Computed values

reaction Ru(dmbd)(CO)3* + O* → Ru(CH3C(CH)C(CH2)CH3)(CO)3* + OH* on Ru(10-15) precovered with 5.9 O per nm², 1.69 nm² cell, dmbd: 2,3-dimethylbutadiene / harmonic transition-state theory on r²SCAN+rVV10//rev-vdW-DF2 (remark: the same calculation in rev-vdW-DF2 missed its lab check on clean surfaces' barriers; the layer rearranges into a higher form than its reference, and a lower one may exist; the search may have missed a lower arrangement of the layer; only an estimate, as no saddle converged; may be too fast, as any rise to the separated fragments isn't counted) / log10 of the forward rate constant in s⁻¹ (200 °C, per site at unit coverages): -4.5 / log10 of the forward rate constant in s⁻¹ (300 °C, per site at unit coverages): -1.4 / log10 of the forward rate constant in s⁻¹ (400 °C, per site at unit coverages): 0.9